Simulation summary

DFT-LDA run on perovskite-type SrTiO3 with 2 Ga on the Ti sublattice and 1 vacancy on the O sublattice per 4 formula units, lowest arrangement found, stress-free, space group Amm2, pseudocubic axes a ≤ b ≤ c (remark: the same calculation in r2SCAN+rVV10 missed its lab check; its symmetry isn't settled; omits the quantum motion that keeps real SrTiO3 non-polar) finished: soft-mode frequency (E ∥ a) = 20 cm⁻¹, soft-mode frequency along the b axis = 98 cm⁻¹, frequency of the soft mode polarized along c = 116 cm⁻¹, soft-mode fraction of the ionic dielectric tensor component ε_ion,aa = 0.17, Δε_soft/ε_ion along b = 0.28, soft-mode fraction of the ionic dielectric constant along c = 0.35
LAK + Boltzmann transport with a constant mean free path run on MgGa2 (space group Pbam), r2SCAN structure, axes c < a < b (remark: not checked against measurements) finished: transverse orbital magnetoresistance Δρ/ρ at Bλ = 100 T nm (averaged over three axes) = 3.4 %, transverse orbital magnetoresistance Δρ/ρ at Bλ = 1000 T nm (averaged over three axes) = 68 %, relative resistivity change from orbital motion in a longitudinal magnetic field, averaged over three axes at Bℓ = 100 T nm = 1.4 %, relative resistivity change from orbital motion in a longitudinal magnetic field, averaged over three axes at Bℓ = 1000 T nm = 19 %